Task: estimate the PBEsol result for Li2CN2 (space group I4/mmm).
Answer: low-frequency dielectric constant 5

Task: estimate the PET-OMAD-S+D3(BJ) (machine-learned potential) result for tetragonal LiInGeS4 (space group #82).
Answer: C44 27.19 GPa, Hill-averaged Poisson ratio 0.305, polycrystalline longitudinal elastic wave velocity vl 3.880 km s⁻¹, S-wave velocity of the polycrystalline material 2.056 km s⁻¹ and θD from elastic constants 244.4 K

Task: estimate the r2SCAN result for hexagonal Ca3Ag3AsP2 (space group #174).
Answer: wavenumber of the lowest-lying optical phonon at the Brillouin zone centre (negative if imaginary) 68.57 cm^-1

Q: What does TASK give for a two-dimensional (2D) nanosheet of InSiTe3?
A: The conduction band minimum below the vacuum level is 4.0 eV.

Task: estimate the PET-MAD-S 1.6 (machine-learned potential) result for trigonal Cd5ZnSe3Te3 (space group #156).
Answer: bulk modulus B 43 GPa

Q: What does LDA give for trigonal VCrP (space group #162)?
A: The N(E) within ~0.4 eV of EF is 0.586 states/eV per atom.

Task: estimate the LDA (VWN) result for Co2Ni3Cu2Al7 (space group Amm2) (-3% biaxial strain in the (010) plane).
Answer: N(E) within ~0.4 eV of EF 0.370 states/eV per atom

Task: estimate the HSE06+D3 result for monoclinic InGaTeS (space group #8) (Cm configuration, 50% heteroatomic pairs).
Answer: theoretical energy gap 0.9 eV

Task: estimate the AM05 result for monoclinic SrCaPd2Al4Si2 (space group #5) (under biaxial strain of +2.4% in the (100) plane).
Answer: theoretical energy gap 0.0 eV

Task: estimate the revM11 result for monoclinic Rb2Au2SeS5 (space group #5).
Answer: theoretical smallest direct gap 7.660 eV

Q: What does PET-MAD-S 1.6 (machine-learned potential) give for monoclinic AuCu3Sn4 (space group #12) (under biaxial strain of -1.6% in the (100) plane)?
A: The volume per atom is 19 A^3/atom.

Task: estimate the PBEsol result for orthorhombic Os2Fe4GaSn (space group #38) (under biaxial strain of +1.2% in the (010) plane).
Answer: net magnetization 1.2 Bohr magnetons per atom

Task: estimate the RS-DDH result for BaSr3O8 (space group Fmmm) (-2% uniaxial strain along [001]).
Answer: theoretical energy gap 5.4 eV

Q: What does HSE06 give for monoclinic K2SnSeTe (space group #11) (uniaxial [010] strain of +2.25%, laterally clamped)?
A: The average nearest-neighbor distance ⟨dNN⟩ is 2.957 Å, the shortest Se–neighbor distance in the first coordination shell is 2.581 Å and the first-shell Se bond distance (max.) is 2.581 Å.

Task: estimate the HSEsol result for hexagonal Sn6PdSe2 (space group #189).
Answer: theoretical energy gap 0.0 eV

Q: What does r2SCAN give for FeNi2B (space group Pnma) (+1% biaxial strain in the (001) plane)?
A: The net magnetization is 0.8 Bohr magnetons per atom.